* α-aluminium oxide, Sn incorporated on the Al sublattice (Sn_Al), spin-polarized, total moment 1 μB at charge state 0 and 0 μB at charge state -1: HSE06 (remark: one charge is never the lowest (negative U)) transition level above valence band (0/-1) 5.70 eV, transition level below conduction band (0/-1) 2.41 eV
* OsAl (Pm-3m, cubic), Rh diffusion by exchange with a vacancy, Al sublattice, paired with V_Al, rich limits at the elemental references or the onset of spontaneous vacancy formation, other compounds not considered: r2SCAN (remark: this method missed its lab check; a lower, disordered structure isn't counted; an upper bound; diffusion in real samples may be far faster) activation energy of diffusion with equilibrium vacancies (Os-rich) 5.98 eV, activation energy of diffusion with equilibrium vacancies (Al-rich) 6.87 eV
* monoclinic hafnium dioxide (P2_1/c, monoclinic), Sn-H pair (Sn_Hf–H_i), spin-polarized, total moment 0 μB at charge state +1 and 1 μB at charge state 0: r2SCAN (remark: one charge is never the lowest (negative U); from an extrapolated curve; such values missed their lab check) relaxation energy (charge 0, from the geometry of charge +1) 0.99 eV, Huang Rhys factor (charge 0, from the geometry of charge +1) 21
* gaseous BiC4H10, the monomer of Bi2(Et)4, from the crystal with space group P21/c, 2 formula units per primitive cell: rev-vdW-DF2 dipole moment 0.29 D, lowest harmonic wavenumber 63 cm-1